| Crystal | Space group | Functional | Average volume of calcium atoms by Bader partitioning [Å3] | Average volume of zinc atoms by Bader partitioning [Å3] | Average volume of aluminum atoms by Bader partitioning [Å3] |
|---|---|---|---|---|---|
| Ca2ZnAl7 | P-4m2 | DFT-r2SCAN | 15.0 | 22.5 | 21.9 |